Calculated properties

an O vacancy with 2 La in place of 2 Hf beside it near the interface of orthorhombic HfO2(100) on amorphous SiO2 (0.3 Å into the orthorhombic HfO2 from interface 1) was studied in DFT-HSE06 (remark: one site in one model; shallow levels aren't counted), where its stable charge with the Fermi level at the VBM of orthorhombic HfO2 equals 2 e and its stable charge with the Fermi level at the CBM of orthorhombic HfO2 equals -2 e.